Calculated properties

Crystal & Case & Method & Remark & Result \\
\hline
the reaction CHNH* → HCN* + H* on Si-terminated TaSi2(10-12) & - & rev-vdW-DF2 & the surface itself rearranges & N-H distance in the transition state (breaking bond) 1.48 Å; magnitude of the transition state's imaginary frequency (rigid slab) 1313 cm-1; net Bader charge on the adsorbate in the transition state -1.65 e; zero-point correction to the forward barrier -0.20 eV \\
the gas-phase dissociative electron attachment e⁻ + c-C4H2F6 → C4H2F5⁻ (SMILES F[C]1CC(F)(F)C1(F)F) + F & parent molecule: 1,1,2,2,3,3-hexafluorocyclobutane & r²SCAN-D4//ωB97X-D3(BJ) & not checked against measurements & thermochemical threshold energy at 0 K 3.29 eV \\
O at the Σ3 (112)[1-10] symmetric tilt grain boundary (coherent twin) in bcc Mo & interstitial, 2.74 solute atoms per nm² & r²SCAN + Landauer transport & this method missed its lab check on pure metals' clean boundaries; may not be converged & specific resistance added to the clean boundary's 0.19 fΩ m²; specific resistance 0.850 fΩ m²; mean electron reflection probability 50.5 %; Landauer conductance per area 0.5941 ×10¹⁵ S/m² \\
interstitial O in amorphous In-Ga oxide (In:Ga = 2:1) & charge -1, with O bonded to In at 2.17 Å, In at 2.19 Å, In at 2.41 Å & r²SCAN & a learned potential made the glass; a lower form of another sort isn't counted & Bader charge of that O -1.00 e \\
monoclinic gallium oxide & (Li$_{\mathrm{Ga}}$ + V$_{\mathrm{O}}$) complex, most stable geometry for each charge state & r²SCAN & the supercell may bias an open shell's anisotropy; not checked against measurements & slope of the formation energy with tensile biaxial strain in the (001) plane (charge +2, Fermi level at the valence band top) -136 meV/%; slope of the formation energy with tensile strain under uniaxial stress along [100] (charge +2, Fermi level at the valence band top) -33 meV/% \\
an isolated pair of neutral Ru and La atoms & lowest electronic state found, classical scattering by the repulsive part of the potential, La striking Ru at rest, by laboratory energy & scalar-relativistic r²SCAN & not checked against measurements & nuclear stopping cross section (at 237 eV) 570 eV Å²; nuclear stopping cross section (at 712 eV) 1180 eV Å²; nuclear stopping cross section (at 2374 eV) 2280 eV Å²; nuclear stopping cross section (at 7123 eV) 3730 eV Å² \\
single Sn atom on unsupported graphene with a 5-7-7-5 Stone-Wales defect & at the saddle point for penetration through the sheet & r²SCAN+rVV10 & - & distance from the sheet's mid-plane 0.14 Å; Bader charge of Sn 1.57 e; Hirshfeld moment of Sn 0.00 μB; net spin moment 0 μB; shortest Sn-C distance 1.94 Å; deformation energy of the sheet 8.84 eV \\
gas-phase reaction W(nPr)Cl5 → WCl5 + nPr & - & CCSD(T)//PBE0-D3(BJ) & spin-orbit coupling is treated only roughly & bond dissociation enthalpy at 298 K 109.9 kJ/mol \\